| formula | case | theory | remark | result |
|---|---|---|---|---|
| F interstitial in amorphous Ga-Zn-O (Ga:Zn = 1:5) | fluoride bridging three Zn atoms when the charge is -1, Zn–F bonds 1.98 Å, 2.14 Å and 2.49 Å long, EF at the conduction band bottom, F chemical potential taken from ½F2 | r²SCAN | a learned potential made the glass; not checked against measurements; one site in one model | formation energy (charge -1) -3.55 eV |
| TiCp2 adsorbed on Al-terminated Al3Ti(110) | - | r2SCAN+rVV10//rev-vdW-DF2 | the same calculation in rev-vdW-DF2 missed its lab check; a bond is so stretched that an adsorbate may be little more than its pieces; some starts fell apart, so it may be short-lived | formation energy (against Ti(s), CH4(g) and H2(g)) 10.84 eV |
| single N-for-O substitution in an amorphous oxide with cation composition In:Ga:Zn = 5:1:6 | on O site, pre-defect bond distances to Ga/In/In = 1.84/2.06/2.16 Å, EC − EF = 0, w.r.t. ½N2 and ½O2 | HSE06 (relaxed in HSE06) | a learned potential made the glass; not checked against measurements, and a related check on crystals missed; one site in one model | formation energy (charge +1) 5.75 eV; formation energy (charge 0) 4.64 eV; formation energy (charge -1) 3.92 eV |
| CH3CCHC(CH3)O(ads) on CoSi(100) with Co/Si termination | - | r2SCAN+rVV10//rev-vdW-DF2 | the same calculation in rev-vdW-DF2 missed its lab check; the slab's lower magnetic state isn't used | formation energy (against CH4(g), H2O(g) and H2(g)) 4.40 eV |
| F interstitial in amorphous In-Ga-O (In:Ga = 1:2) | mean over sites, Fermi level at the conduction band minimum, against ½F2 | DD-PBE0 | a learned potential made the glass; not checked against measurements | formation energy (charge -1) -3.68 eV |
| RhCl(CO) on the (211) surface of rhodium | - | rev-vdW-DF2 | this method missed its lab check | formation energy (against Rh(s), CH4(g), H2O(g), HCl(g) and H2(g)) -0.44 eV |
| cyclo-C(CH2CH3)CH2CH2CH2CHCH adsorption structure on Mo(110) | - | r2SCAN+rVV10//rev-vdW-DF2 | the same calculation in rev-vdW-DF2 missed its lab check | formation energy (against CH4(g) and H2(g)) 5.49 eV |
| F_O defect in a-In-Ga-O (In/Ga = 1/5) | mean over sites, EF = Ec, versus ½F2 and ½O2 | HSE06 | a learned potential made the glass; not checked against measurements | formation energy (charge +1) -0.11 eV |
| O2 interstitial in amorphous Ga2O3 | site next to a void, relaxing at q = 0 to triplet O2 with no O–metal bonds, Fermi level at the CBM, referenced to gas-phase O2 | DD-PBE0 | a learned potential made the glass; not checked against measurements, and a related check on crystals missed; without dispersion; one site in one model | formation energy (charge 0) 0.57 eV; formation energy (charge -1) -1.04 eV; formation energy (charge -2) -2.33 eV |
| Si(CH3)3 on the (0001) surface of ruthenium | - | r2SCAN+rVV10//rev-vdW-DF2 | the same calculation in rev-vdW-DF2 missed its lab check | formation energy (against CH4(g), SiH4(g) and H2(g)) -0.76 eV |
| N_O defect in a-In-Ga-O (In/Ga = 1/1) | site: O, original coordination: 2 Ga (1.84, 1.85 Å) + 1 In (2.18 Å), Fermi level: CBM, reference states: ½N2 and ½O2 | HSE06 | a learned potential made the glass; not checked against measurements, and a related check on crystals missed; one site in one model | formation energy (charge +1) 6.24 eV; formation energy (charge -1) 3.63 eV |
| near-interface oxygen vacancy in a-Al2O3/a-SiO2 | z = 0.1 Å into a-SiO2 (z = 0 at interface 2), bonding neighbors: 1 Al, 1 Si, EF = 0 at the a-Al2O3 VBM, O2 molecules as chemical potential reference | HSE06 | one site in one model; a nearby site is lower; a lower state of another sort isn't counted; includes a wider rearrangement of the stack; not converged with the cell's size; not checked against measurements | formation energy (charge +2) 1.86 eV |